pristine (110) surface of rutile GeO2, ordered monolayer of the amine C12H27N (R-NH2 → RNH2*, R = dodecyl) / optB88-vdW on rev-vdW-DF2 geometries (remark: this kind of calculation missed its lab check; sensitive to the slab's thickness; at one density or more, not every molecule is bonded to the surface) / surface coverage that minimizes the energy per molecule (out of 2.8, 3.74 and 4.2): 2.80 molecules/nm²
adsorbate-free anatase TiO2(101), ordered monolayer of C6H6O (R-OH → RO* + H*, R = phenyl, H* on a surface anion) / optB88-vdW on rev-vdW-DF2 geometries (remark: this kind of calculation missed its lab check) / surface coverage that minimizes the energy per molecule (out of 2.58, 3.45 and 5.17): 3.45 molecules/nm²
bare Ag(111), ordered monolayer of the carboxylic acid C13H10O2 (R-COOH → RCOO* + ½ H2, R = biphenyl-4-yl) / optB88-vdW on rev-vdW-DF2 geometries (remark: this kind of calculation missed its lab check) / surface coverage that minimizes the energy per molecule (out of 3.47, 3.97 and 4.63): 4.63 molecules/nm²
(110) face of bare tantalum, ordered monolayer of the carboxylic acid C12H24O3 (R-COOH → RCOO* + ½ H2, R = 11-hydroxyundecyl) / BEEF-vdW on rev-vdW-DF2 geometries (remark: this kind of calculation missed its lab check; at one density or more, a carboxylate has bent over, and binds through its carbon too) / surface coverage that minimizes the energy per molecule (out of 3.72, 4.35 and 5.21): 3.72 molecules/nm²
(110) face of bare molybdenum, ordered monolayer of the thiol C7H8S (R-SH → RS* + ½ H2, R = benzyl) / BEEF-vdW on rev-vdW-DF2 geometries (remark: this kind of calculation missed its lab check) / surface coverage that minimizes the energy per molecule (out of 3.58, 4.09 and 4.77): 3.58 molecules/nm²
(100) face of bare copper, ordered monolayer of the sulfonic acid C10H5F17O3S (R-SO3H → RSO3* + ½ H2, R = 1H,1H,2H,2H-perfluorodecyl) / rev-vdW-DF2 (remark: this kind of calculation missed its lab check) / surface coverage that minimizes the energy per molecule (out of 2.25, 2.63 and 3.16): 2.63 molecules/nm²
(10-10) face of bare ruthenium, ordered monolayer of the thiol C12H26S (R-SH → RS* + ½ H2, R = dodecyl) / r2SCAN+rVV10 on rev-vdW-DF2 geometries (remark: this kind of calculation missed its lab check) / more stable of the coverages 3.49 and 4.36 by energy per molecule: 4.36 molecules/nm²
(111) face of bare iridium, ordered monolayer of the carboxylic acid C12H25NO2 (R-COOH → RCOO* + ½ H2, R = 11-aminoundecyl) / BEEF-vdW on rev-vdW-DF2 geometries (remark: this kind of calculation missed its lab check) / surface coverage that minimizes the energy per molecule (out of 3.93, 4.49 and 5.24): 3.93 molecules/nm²
(111) face of bare nickel, ordered monolayer of the amine C10H6F17N (R-NH2 → RNH2*, R = 1H,1H,2H,2H-perfluorodecyl) / BEEF-vdW on rev-vdW-DF2 geometries (remark: this kind of calculation missed its lab check) / surface coverage that minimizes the energy per molecule (out of 2.4, 2.75 and 3.21): 2.40 molecules/nm²
bare GaN(10-10) surface, ordered monolayer of the carboxylic acid C12H24O3 (R-COOH → RCOO* + H*, R = 11-hydroxyundecyl, H* on a surface anion) / BEEF-vdW on rev-vdW-DF2 geometries (remark: this kind of calculation missed its lab check) / surface coverage that minimizes the energy per molecule (out of 2.43, 3.04 and 4.06): 3.04 molecules/nm²
(111) face of bare gold, ordered monolayer of the carboxylic acid C7H6O2 (R-COOH → RCOO* + ½ H2, R = phenyl) / optB88-vdW on rev-vdW-DF2 geometries (remark: this kind of calculation missed its lab check; without the herringbone reconstruction) / surface coverage that minimizes the energy per molecule (out of 3.43, 3.92 and 4.58): 4.58 molecules/nm²
bare RuO2(110) surface, ordered monolayer of the carboxylic acid C5H10O2 (R-COOH → RCOO* + H*, R = butyl, H* on a surface anion) / rev-vdW-DF2 (remark: this kind of calculation missed its lab check; r2SCAN+rVV10's magnetism here may be an artefact; at one density or more, not every molecule is bonded to the surface; at one density or more, protons moved, so the layer isn't quite the equation's product; at one density or more, without spin, though the layer may be magnetic) / surface coverage that minimizes the energy per molecule (out of 2.55, 3.4 and 5.1): 2.55 molecules/nm²
bare AlN(10-10) surface, ordered monolayer of the alcohol C10H5F17O (R-OH → RO* + H*, R = 1H,1H,2H,2H-perfluorodecyl, H* on a surface anion) / r2SCAN+rVV10 on rev-vdW-DF2 geometries (remark: this kind of calculation missed its lab check) / surface coverage that minimizes the energy per molecule (out of 2.16, 2.59 and 3.24): 2.16 molecules/nm²
bare Rh(111), ordered monolayer of the alkyne C8H6 (R-C≡CH → RCC* + ½ H2, R = phenyl) / optB88-vdW on rev-vdW-DF2 geometries (remark: this kind of calculation missed its lab check) / surface coverage that minimizes the energy per molecule (out of 3.22, 4.02 and 4.6): 4.02 molecules/nm²
(111) face of bare platinum, ordered monolayer of the alcohol C4H10O (R-OH → RO* + ½ H2, R = butyl) / rev-vdW-DF2 (remark: this kind of calculation missed its lab check) / surface coverage that minimizes the energy per molecule (out of 3.75, 4.28 and 5): 3.75 molecules/nm²
bare TiC(100) surface, ordered monolayer of the thiol C4H10S (R-SH → RS* + ½ H2, R = butyl) / r2SCAN+rVV10 on rev-vdW-DF2 geometries (remark: this kind of calculation missed its lab check) / surface coverage that minimizes the energy per molecule (out of 3.57, 4.29 and 5.36): 3.57 molecules/nm²